First-principles data

Calculations on Sc_Ga–N_i in wurtzite gallium nitride (charge +1, spin 1, about Cs symmetry, nucleus: Ga with 4 N at 1.92 to 1.96 Å, 4.51 Å from the atom with the most spin, mean of 2 alike) with PBEsol on HSE06 geometries yield a nuclear quadrupole coupling constant (NQCC) of gallium-69 of -6.61 MHz and a spin-up minus spin-down electron count in the atom's Voronoi cell of 0.005 electrons. With r2SCAN on HSE06 geometries, we obtain for Si_Ga–Zn_Ga in beta-gallium oxide (C2/m) (charge +1, spin 1/2, on the Ga site with 4 O at a mean 1.84 Å and the Ga site with 4 O at a mean 1.84 Å, about C1 symmetry, nucleus: Ga with 6 O at 1.93 to 2.07 Å, 2.03 Å from the atom with the most spin) a nuclear quadrupole coupling constant (NQCC) of gallium-69 of 11.0 MHz and a spin-up minus spin-down electron count in the atom's Voronoi cell of -0.006 electrons.